Computed values

At the ωB97M-V/SMD//B3LYP-D4 level, the third transition state in the aqueous cleavage of the Si-O bond of SiF2-O in the ring SiF2O(SiH2O)2 (a cluster model of strained SiO2) by HF2⁻ (3 further explicit waters, etchant at 1 mol/L, associative path; at this point: 2 H transfers) shows a Si-O Wiberg bond order (bond to the leaving group) of 0.41, an intrinsic atomic orbital charge on the central Si of 1.94 e and an intrinsic atomic orbital charge on the leaving O of -0.91 e. According to ωB97M-V/SMD//B3LYP-D4, the third intermediate in the aqueous cleavage of the Si-O bond of Si(OH)2F-OSiH3 (a cluster model of SiO2) by NH3 (3 further explicit waters, etchant at 1 mol/L, associative path; at this point: adduct) has a Si-O Wiberg bond order (bond to the leaving group) of 0.35, an intrinsic atomic orbital charge on the central Si of 1.86 e, an intrinsic atomic orbital charge on the leaving O of -0.83 e and a Si-N Wiberg bond order (new bond) of 0.43. At the ωB97M-V/SMD//B3LYP-D4 level, the second transition state in the aqueous cleavage of the Si-O bond of SiF3-OSi(OSiH3)3 (a cluster model of SiO2) by F⁻ (3 further explicit waters, etchant at 1 mol/L, associative path; at this point: Si-O forms) shows a Si-O Wiberg bond order (bond to the leaving group) of 0.63, an intrinsic atomic orbital charge on the central Si of 2.03 e, an intrinsic atomic orbital charge on the leaving O of -1.00 e and a Si-O Wiberg bond order (forming bond) of 0.06. According to ωB97M-V/SMD//B3LYP-D4, the third activated complex of the reaction in which an aqueous HF2⁻ ion breaks the silicon–oxygen bond of the SiO2 model compound Si(OH)F2-OSiH3 (2 further explicit waters, etchant at 1 mol/L, associative path; at this point: 3 H transfers) has a Si-O Wiberg bond order (bond to the leaving group) of 0.49, an intrinsic atomic orbital charge on the central Si of 1.95 e and an intrinsic atomic orbital charge on the leaving O of -0.99 e.